Relaxed structures from a DFT study of interstitial Be at the 90° Shockley partial in Si (Fd-3m)

They can include metastable forms and reference structures, such as a clean host or a free molecule. Learned potentials proposed many of the starting structures, and made any amorphous part.

The defect in the dipole's cell (BeSi576, charge +1, net moment 1 μB), relaxed in r2SCAN:
577
Lattice="18.8433 -18.9121 -0.0004 21.0148 18.9121 -0.0003 0 0 15.3992" pbc="T T T"
Si 16.445 -13.004 0.042
Si 23.084 -12.986 0.043
Si 18.663 -12.21 0.037
Si 25.257 -12.147 0.038
Si 11.928 -9.852 0.028
Si 7.475 -6.649 0.046
Si 9.707 -5.787 0.043
Si 30.661 3.458 0.008
Si 30.695 5.851 0.013
Si 32.941 6.66 0.036
Si 26.25 9.064 -0.001
Si 28.488 9.866 0.027
Si 15.184 12.159 0.031
Si 21.763 12.205 0.029
Si 17.374 12.947 0.013
Si 23.975 12.999 0.041
Si 17.314 15.282 0.026
Si 21.007 -16.151 0.093
Si 16.541 -15.365 0.084
Si 9.698 -3.371 0.064
Si 31.854 -2.932 0.06
Si 5.075 -2.746 0.1
Si 38.007 -0.406 0.147
Si 35.343 2.718 0.09
Si 8.643 2.899 0.127
Si 4.34 3.572 0.097
Si 23.882 15.358 0.08
Si 19.463 16.147 0.071
Si 2.491 0.404 0.177
Si 35.764 0.368 0.158
Si 4.745 -0.391 0.252
Si 32.167 -0.664 0.445
Si 9.089 0.621 0.528
Si 11.357 0.628 1.422
Si 15.739 -0.399 1.692
Si 28.857 -0.442 1.733
Si 24.655 0.407 1.724
Si 19.893 -3.551 1.833
Si 13.149 -3.476 1.822
Si 26.458 -3.546 1.838
Si 28.677 -2.799 1.842
Si 15.448 -2.745 1.82
Si 22.13 -2.741 1.828
Si 22.396 -0.39 1.766
Si 17.999 0.391 1.759
Si 18.277 2.74 1.819
Si 24.948 2.753 1.836
Si 11.771 2.91 1.783
Si 20.512 3.545 1.834
Si 27.24 3.501 1.844
Si 13.986 3.595 1.804
Si 14.049 5.934 1.844
Si 15.269 -9.876 1.924
Si 21.949 -9.84 1.919
Si 28.517 -9.796 1.869
Si 17.506 -9.079 1.915
Si 24.147 -9.026 1.912
Si 30.731 -6.788 1.864
Si 17.548 -6.71 1.875
Si 24.173 -6.678 1.877
Si 13.084 -5.857 1.876
Si 19.783 -5.912 1.87
Si 26.382 -5.893 1.86
Si 20.626 5.903 1.87
Si 27.32 5.878 1.888
Si 16.256 6.697 1.867
Si 22.856 6.7 1.881
Si 9.682 6.799 1.861
Si 16.285 9.04 1.907
Si 22.897 9.062 1.916
Si 11.9 9.806 1.866
Si 18.484 9.836 1.914
Si 25.127 9.852 1.929
Si 17.694 -16.153 2.009
Si 19.89 -15.351 2.009
Si 19.784 -12.996 1.965
Si 15.273 -12.263 1.957
Si 21.983 -12.195 1.961
Si 10.81 -9.027 1.952
Si 10.827 -6.622 1.956
Si 32.921 -6.03 1.982
Si 6.32 -5.882 1.977
Si 32.936 -3.698 1.976
Si 6.251 -3.511 2.014
Si 35.115 -2.887 1.98
Si 8.471 -2.648 2.025
Si 34.729 -0.582 2.046
Si 31.722 2.697 1.992
Si 5.436 2.769 2.032
Si 34.078 3.393 1.992
Si 7.564 3.663 2.039
Si 34.045 5.811 1.966
Si 7.504 5.994 1.968
Si 29.578 6.644 1.952
Si 29.601 9.045 1.954
Si 18.459 12.186 1.952
Si 25.11 12.221 1.962
Si 20.653 12.992 1.961
Si 20.556 15.346 2
Si 22.747 16.149 2.012
Si 1.426 -0.404 2.097
Si 39.035 0.401 2.084
Si 5.809 0.423 2.202
Si 30.997 0.432 2.167
Si 8.088 -0.31 2.387
Be 32.675 -1.077 2.61
Si 12.373 -0.305 3.417
Si 14.665 0.403 3.592
Si 27.78 0.378 3.629
Si 29.664 -3.731 3.743
Si 12.027 -2.648 3.739
Si 19.072 -0.405 3.692
Si 25.574 -0.396 3.707
Si 21.324 0.405 3.702
Si 14.991 2.747 3.721
Si 17.213 3.534 3.748
Si 10.77 3.759 3.734
Si 18.626 -9.856 3.843
Si 25.226 -9.819 3.84
Si 14.161 -9.06 3.843
Si 20.842 -9.059 3.837
Si 27.424 -9.041 3.796
Si 14.195 -6.676 3.804
Si 20.873 -6.701 3.8
Si 27.428 -6.718 3.784
Si 29.652 -6.043 3.781
Si 16.448 -5.91 3.795
Si 23.086 -5.896 3.796
Si 16.549 -3.546 3.751
Si 23.181 -3.543 3.762
Si 18.81 -2.757 3.754
Si 25.396 -2.749 3.755
Si 28.299 2.699 3.807
Si 21.594 2.756 3.758
Si 23.85 3.552 3.767
Si 17.32 5.89 3.788
Si 23.96 5.913 3.803
Si 10.776 6.064 3.774
Si 12.994 6.74 3.773
Si 19.536 6.689 3.799
Si 26.211 6.687 3.819
Si 19.575 9.046 3.836
Si 13 9.061 3.794
Si 15.201 9.819 3.84
Si 21.788 9.846 3.847
Si 21.005 -16.153 3.942
Si 16.524 -15.375 3.914
Si 16.435 -13.013 3.884
Si 23.081 -12.99 3.891
Si 18.654 -12.217 3.88
Si 25.254 -12.154 3.886
Si 11.922 -9.861 3.873
Si 7.476 -6.651 3.897
Si 9.707 -5.788 3.892
Si 9.7 -3.372 3.913
Si 31.809 -2.87 3.948
Si 35.319 2.713 3.917
Si 30.633 3.428 3.947
Si 4.338 3.57 3.946
Si 30.679 5.83 3.908
Si 32.928 6.645 3.889
Si 26.25 9.065 3.851
Si 28.489 9.864 3.881
Si 15.185 12.151 3.899
Si 21.763 12.205 3.883
Si 17.366 12.961 3.893
Si 23.975 12.998 3.893
Si 17.29 15.302 3.949
Si 23.881 15.357 3.932
Si 19.447 16.152 3.932
Si 5.075 -2.746 3.951
Si 37.944 -0.407 4
Si 2.489 0.403 4.029
Si 35.661 0.359 4.005
Si 8.644 2.899 3.976
Si 4.745 -0.391 4.103
Si 31.186 -0.579 4.387
Si 9.094 0.621 4.376
Si 11.361 0.629 5.271
Si 28.932 -0.641 5.358
Si 15.739 -0.399 5.544
Si 18 0.389 5.613
Si 24.571 0.424 5.641
Si 11.771 2.911 5.633
Si 28.519 -9.793 5.719
Si 30.738 -6.782 5.718
Si 17.553 -6.7 5.726
Si 24.151 -6.705 5.724
Si 13.085 -5.859 5.725
Si 19.785 -5.908 5.722
Si 26.357 -5.941 5.707
Si 26.411 -3.61 5.675
Si 13.15 -3.477 5.671
Si 19.89 -3.549 5.687
Si 28.627 -2.933 5.659
Si 15.449 -2.746 5.67
Si 22.122 -2.742 5.686
Si 22.344 -0.389 5.654
Si 18.277 2.738 5.671
Si 24.925 2.764 5.705
Si 20.511 3.544 5.688
Si 27.213 3.523 5.731
Si 13.985 3.595 5.654
Si 14.048 5.934 5.694
Si 20.626 5.902 5.721
Si 16.256 6.695 5.718
Si 22.856 6.699 5.734
Si 9.684 6.802 5.711
Si 11.903 9.812 5.718
Si 17.678 -16.153 5.849
Si 13.081 -13.027 5.815
Si 19.775 -13.001 5.811
Si 15.309 -12.22 5.805
Si 21.974 -12.205 5.808
Si 21.938 -9.852 5.767
Si 15.288 -9.848 5.772
Si 17.52 -9.063 5.764
Si 10.811 -9.03 5.802
Si 24.134 -9.046 5.76
Si 10.828 -6.624 5.804
Si 32.913 -5.968 5.805
Si 6.322 -5.883 5.827
Si 34.168 3.511 5.84
Si 27.31 5.893 5.754
Si 7.505 5.996 5.817
Si 29.571 6.651 5.824
Si 16.284 9.037 5.76
Si 29.6 9.049 5.812
Si 22.898 9.061 5.767
Si 18.484 9.833 5.768
Si 25.128 9.851 5.781
Si 18.459 12.182 5.812
Si 25.112 12.22 5.812
Si 20.649 12.996 5.812
Si 19.878 -15.356 5.853
Si 32.887 -3.627 5.878
Si 6.253 -3.512 5.862
Si 35.018 -2.764 5.854
Si 8.473 -2.648 5.874
Si 1.412 -0.403 5.94
Si 39.011 0.402 5.924
Si 31.932 2.679 5.859
Si 5.438 2.771 5.88
Si 7.566 3.664 5.888
Si 20.553 15.352 5.853
Si 22.745 16.151 5.862
Si 34.608 -0.423 5.972
Si 5.817 0.425 6.047
Si 8.093 -0.31 6.234
Si 32.323 0.341 6.191
Si 12.373 -0.305 7.268
Si 28.004 0.323 7.352
Si 14.665 0.403 7.445
Si 25.716 -0.398 7.492
Si 27.42 -9.05 7.648
Si 27.423 -6.731 7.635
Si 29.643 -6.054 7.635
Si 16.45 -5.907 7.646
Si 23.094 -5.891 7.646
Si 29.653 -3.75 7.606
Si 16.547 -3.545 7.604
Si 23.197 -3.536 7.611
Si 18.807 -2.757 7.61
Si 25.419 -2.744 7.594
Si 12.028 -2.648 7.588
Si 19.055 -0.404 7.558
Si 21.298 0.408 7.581
Si 14.989 2.748 7.572
Si 28.376 2.667 7.612
Si 21.586 2.757 7.617
Si 17.212 3.532 7.599
Si 23.841 3.559 7.633
Si 10.769 3.761 7.584
Si 17.32 5.886 7.637
Si 10.775 6.066 7.624
Si 12.994 6.742 7.624
Si 13 9.063 7.645
Si 16.45 -12.994 7.736
Si 23.079 -12.992 7.739
Si 18.666 -12.206 7.732
Si 25.251 -12.158 7.735
Si 11.927 -9.853 7.725
Si 18.634 -9.846 7.694
Si 25.222 -9.825 7.69
Si 14.166 -9.054 7.694
Si 20.849 -9.053 7.688
Si 14.196 -6.672 7.656
Si 20.88 -6.695 7.651
Si 7.477 -6.648 7.749
Si 9.709 -5.788 7.742
Si 30.709 5.801 7.744
Si 23.956 5.919 7.661
Si 19.535 6.687 7.65
Si 26.206 6.696 7.68
Si 32.943 6.659 7.739
Si 19.576 9.042 7.686
Si 26.249 9.071 7.707
Si 15.196 9.839 7.68
Si 21.787 9.846 7.695
Si 28.489 9.868 7.735
Si 15.171 12.177 7.726
Si 21.765 12.205 7.729
Si 17.35 12.993 7.728
Si 23.976 12.999 7.74
Si 21.003 -16.152 7.785
Si 16.549 -15.354 7.771
Si 9.701 -3.372 7.762
Si 31.777 -2.872 7.809
Si 5.078 -2.744 7.797
Si 35.35 2.753 7.779
Si 8.643 2.9 7.826
Si 30.712 3.382 7.765
Si 4.336 3.568 7.792
Si 17.262 15.346 7.776
Si 23.885 15.358 7.778
Si 19.435 16.158 7.78
Si 4.751 -0.389 7.943
Si 37.944 -0.399 7.852
Si 2.498 0.406 7.862
Si 35.677 0.396 7.882
Si 31.326 -0.595 8.217
Si 9.093 0.622 8.226
Si 11.359 0.63 9.121
Si 29.07 -0.607 9.178
Si 15.733 -0.399 9.4
Si 24.671 0.406 9.446
Si 26.437 -3.583 9.524
Si 13.149 -3.476 9.523
Si 19.9 -3.545 9.537
Si 28.653 -2.892 9.506
Si 15.447 -2.745 9.523
Si 22.136 -2.738 9.533
Si 22.408 -0.389 9.483
Si 17.991 0.391 9.475
Si 18.271 2.74 9.524
Si 24.962 2.753 9.539
Si 11.771 2.912 9.484
Si 20.505 3.545 9.542
Si 27.263 3.491 9.547
Si 13.984 3.599 9.505
Si 14.046 5.939 9.546
Si 15.293 -9.84 9.624
Si 21.946 -9.844 9.618
Si 28.518 -9.796 9.571
Si 17.525 -9.057 9.615
Si 24.142 -9.036 9.611
Si 30.741 -6.785 9.569
Si 17.559 -6.694 9.577
Si 24.165 -6.693 9.575
Si 13.086 -5.857 9.577
Si 19.792 -5.903 9.573
Si 26.371 -5.922 9.556
Si 20.623 5.901 9.572
Si 27.331 5.871 9.589
Si 16.254 6.699 9.562
Si 22.851 6.704 9.586
Si 9.682 6.8 9.562
Si 16.282 9.043 9.596
Si 22.897 9.065 9.618
Si 11.902 9.811 9.57
Si 18.48 9.842 9.608
Si 25.125 9.858 9.631
Si 18.454 12.195 9.642
Si 17.698 -16.142 9.701
Si 19.894 -15.347 9.704
Si 13.09 -13.016 9.668
Si 19.786 -12.992 9.662
Si 15.318 -12.21 9.657
Si 21.983 -12.197 9.659
Si 10.814 -9.026 9.652
Si 10.829 -6.621 9.655
Si 32.92 -5.98 9.659
Si 6.321 -5.877 9.675
Si 32.872 -3.646 9.714
Si 6.253 -3.507 9.71
Si 35.006 -2.766 9.706
Si 8.474 -2.646 9.723
Si 39.056 0.414 9.747
Si 31.96 2.659 9.72
Si 5.433 2.77 9.73
Si 34.181 3.525 9.696
Si 7.562 3.663 9.738
Si 7.503 5.995 9.668
Si 29.591 6.633 9.659
Si 29.608 9.039 9.656
Si 25.111 12.226 9.662
Si 20.65 12.996 9.656
Si 20.557 15.351 9.692
Si 22.749 16.152 9.706
Si 1.438 -0.4 9.775
Si 34.64 -0.418 9.843
Si 5.812 0.424 9.896
Si 8.09 -0.309 10.084
Si 32.36 0.321 10.08
Si 12.367 -0.305 11.119
Si 28.078 0.323 11.195
Si 25.775 -0.393 11.338
Si 14.657 0.404 11.296
Si 25.434 -2.734 11.443
Si 12.025 -2.648 11.439
Si 19.083 -0.404 11.4
Si 21.342 0.404 11.415
Si 14.987 2.748 11.422
Si 17.208 3.538 11.449
Si 10.768 3.76 11.435
Si 18.64 -9.84 11.545
Si 25.225 -9.82 11.541
Si 14.17 -9.049 11.545
Si 20.855 -9.047 11.539
Si 27.422 -9.043 11.498
Si 14.199 -6.669 11.506
Si 20.888 -6.689 11.502
Si 27.43 -6.722 11.485
Si 29.649 -6.04 11.484
Si 16.454 -5.904 11.497
Si 23.104 -5.884 11.496
Si 29.665 -3.734 11.454
Si 16.553 -3.542 11.454
Si 23.209 -3.528 11.461
Si 18.815 -2.754 11.458
Si 28.397 2.669 11.461
Si 21.599 2.755 11.458
Si 23.856 3.55 11.464
Si 17.316 5.895 11.486
Si 23.962 5.912 11.502
Si 10.774 6.066 11.476
Si 12.992 6.747 11.477
Si 19.533 6.69 11.496
Si 26.212 6.687 11.511
Si 19.575 9.044 11.526
Si 12.997 9.07 11.501
Si 26.251 9.066 11.548
Si 15.202 9.822 11.527
Si 21.786 9.848 11.544
Si 21.004 -16.151 11.641
Si 16.566 -15.343 11.623
Si 16.461 -12.985 11.587
Si 23.08 -12.989 11.592
Si 18.675 -12.199 11.583
Si 25.253 -12.154 11.587
Si 11.931 -9.847 11.576
Si 7.475 -6.645 11.593
Si 9.708 -5.787 11.592
Si 9.699 -3.371 11.614
Si 5.079 -2.744 11.647
Si 35.374 2.764 11.624
Si 30.731 3.386 11.61
Si 4.337 3.57 11.646
Si 30.718 5.805 11.593
Si 32.951 6.666 11.59
Si 28.488 9.872 11.573
Si 15.186 12.152 11.565
Si 21.763 12.207 11.577
Si 17.361 12.981 11.571
Si 23.975 13.001 11.59
Si 17.279 15.331 11.605
Si 23.886 15.36 11.625
Si 19.45 16.152 11.62
Si 31.801 -2.885 11.659
Si 38.024 -0.397 11.675
Si 2.495 0.406 11.716
Si 35.8 0.419 11.674
Si 8.642 2.9 11.676
Si 4.748 -0.389 11.796
Si 31.386 -0.61 12.115
Si 9.088 0.622 12.077
Si 11.354 0.629 12.973
Si 29.129 -0.59 13.058
Si 15.737 -0.398 13.243
Si 22.432 -0.387 13.333
Si 17.998 0.392 13.31
Si 24.706 0.406 13.292
Si 11.769 2.911 13.333
Si 28.519 -9.789 13.422
Si 30.738 -6.76 13.428
Si 17.562 -6.692 13.427
Si 24.172 -6.687 13.426
Si 13.086 -5.857 13.427
Si 19.796 -5.9 13.422
Si 26.379 -5.912 13.407
Si 26.448 -3.573 13.376
Si 13.149 -3.476 13.372
Si 19.907 -3.542 13.387
Si 28.663 -2.866 13.35
Si 15.448 -2.744 13.371
Si 22.146 -2.734 13.383
Si 18.276 2.741 13.369
Si 24.959 2.756 13.381
Si 20.512 3.546 13.384
Si 27.247 3.505 13.375
Si 13.983 3.596 13.354
Si 14.047 5.934 13.394
Si 20.625 5.904 13.418
Si 27.324 5.882 13.43
Si 16.253 6.7 13.417
Si 22.856 6.7 13.43
Si 9.683 6.805 13.413
Si 11.899 9.828 13.426
Si 13.102 -13.007 13.518
Si 19.783 -12.994 13.517
Si 15.326 -12.205 13.508
Si 21.982 -12.196 13.512
Si 15.297 -9.836 13.475
Si 21.947 -9.842 13.47
Si 17.529 -9.054 13.466
Si 10.813 -9.025 13.502
Si 24.144 -9.031 13.462
Si 10.829 -6.62 13.506
Si 32.939 -6.015 13.498
Si 6.321 -5.882 13.525
Si 32.917 -3.694 13.529
Si 35.041 -2.79 13.535
Si 34.204 3.536 13.549
Si 7.505 5.998 13.518
Si 29.576 6.661 13.485
Si 16.282 9.043 13.453
Si 22.897 9.062 13.465
Si 29.601 9.056 13.496
Si 18.486 9.828 13.455
Si 25.127 9.852 13.477
Si 18.464 12.174 13.482
Si 25.11 12.221 13.51
Si 20.653 12.993 13.506
Si 20.565 15.349 13.538
Si 17.691 -16.147 13.56
Si 19.889 -15.349 13.561
Si 6.25 -3.51 13.562
Si 8.47 -2.647 13.574
Si 1.438 -0.399 13.636
Si 34.809 -0.424 13.599
Si 39.053 0.409 13.615
Si 31.984 2.698 13.573
Si 5.436 2.771 13.581
Si 7.564 3.665 13.589
Si 22.754 16.152 13.556
Si 5.808 0.425 13.75
Si 32.608 0.394 13.81
Si 8.087 -0.31 13.936
Si 12.371 -0.305 14.967
Si 14.663 0.404 15.142
Si 28.121 0.35 15.066
Si 19.074 -0.403 15.24
Si 25.799 -0.39 15.199
Si 21.328 0.406 15.246
Si 27.431 -9.026 15.349
Si 27.442 -6.698 15.338
Si 29.657 -5.981 15.345
Si 16.451 -5.907 15.345
Si 23.103 -5.883 15.346
Si 29.662 -3.65 15.32
Si 16.55 -3.544 15.302
Si 23.214 -3.526 15.312
Si 18.811 -2.755 15.303
Si 25.442 -2.729 15.297
Si 12.026 -2.647 15.288
Si 14.991 2.747 15.27
Si 28.362 2.704 15.295
Si 21.597 2.756 15.305
Si 17.212 3.535 15.297
Si 23.855 3.55 15.311
Si 10.768 3.759 15.284
Si 17.32 5.891 15.336
Si 10.775 6.064 15.324
Si 12.994 6.74 15.323
Si 19.535 6.69 15.348
Si 13 9.061 15.343
Si 18.634 -9.849 15.396
Si 25.232 -9.81 15.391
Si 14.166 -9.054 15.395
Si 20.851 -9.05 15.389
Si 14.197 -6.672 15.357
Si 20.887 -6.691 15.352
Si 23.961 5.912 15.351
Si 26.212 6.685 15.363
Si 19.575 9.046 15.382
Si 15.2 9.825 15.387
Si 21.788 9.846 15.394
